Simulation summary

With r²SCAN+rVV10, we obtain for a polar o-phase (Pca21) Hf0.5Zr0.5O2(001) capacitor with LaO-terminated LaNiO3(001) top and bottom electrodes shorted together (8 cation planes thick, ordered alloy, cubic perovskite LaNiO3 strained to fit the film, abrupt single-domain model, polarization counted from cubic fluorite, at the interface that the polarization points toward) (remark: not checked against measurements; the electrode is strained by up to 6.2%; an electrode reconstructed) an areal density of contacts from the film's Hf to the electrode's La of 15.1 per nm², a shortest length of contacts from the film's Hf to the electrode's La of 3.61 Å and a mean length of contacts from the film's Hf to the electrode's La of 3.67 Å.